Computed values

Q: What does Tersoff (force field) give for GeSi<sub>5</sub> (space group Pmma, No. 51) (external pressure of 3 GPa)?
A: The lowest zone-center optical phonon frequency (negative if imaginary) is 87.34 cm^-1.

Task: estimate the PBEsol+D3 result for trigonal elemental selenium (space group P3<sub>2</sub>21, No. 154) (biaxially strained by -0.8% in the (0001) plane).
Answer: E<sub>strain</sub> 0.509 meV per atom and average in-plane normal stress (+ tensile, − compressive) -0.465 GPa